We ran HISS on substitutional tellurium neighboring substitutional arsenic in diamond cubic Si (No. 227) (spin magnetic moments of 1 and 0 μB in charge states +2 and +1, respectively) (remark: it has rearranged away from the named sites; the pair isn't bound at some charges; other motions may carry the capture; one vibration describes it poorly; such barriers missed their lab check, and real ones can be far lower) and found that its nonradiative electron capture barrier in the Marcus approximation, charge state +2 before capture is 0.39 eV.
We ran HSE06 on r2SCAN geometries on a Ga atom (bonded to 5 O; 3.37 Å from the defect) at interstitial H (charge -1; as a hydroxyl; nearest metals Ga at 2.5 Å, Ga at 2.6 Å, Ga at 3.1 Å, Ga at 3.1 Å and Ga at 3.2 Å) in Ga2O3 with an amorphous structure (remark: such values missed their lab check; a learned potential made the glass; metals trap two of the electrons; includes a lasting rearrangement of the glass) and found that its C_Q(⁷¹Ga) is -9.5 MHz.
When scandium incorporated on the silicon sublattice neighboring boron incorporated on the silicon sublattice in 4H-SiC (4H polytype, charge -1, spin 1/2, on the hexagonal site of Si and the quasi-cubic site of Si, about Cs symmetry, nucleus: Sc with 5 C at 2.09 to 2.81 Å, part of the defect, 2.15 Å from the atom with the most spin) is calculated with DD-PBE0 on HSE06 geometries (remark: not checked against measurements), the e²qQ/h of ⁴⁵Sc is 14.4 MHz.
When the reaction O-SiH2I* + OH → O-SiHI* + H2O (hydrogen abstraction by a radical; following O-H* + SiH2I2 → O-SiH2I* + HI; the grafted Si is bonded to one O of the surface) on (101)-oriented alpha-cristobalite SiO2 with a silanol number of 4.9 OH/nm2 (all single silanols) (1.63 nm² supercell) is calculated with r2SCAN+rVV10, the ZPE(separated products) − ZPE(separated reactants) is 0.08 eV.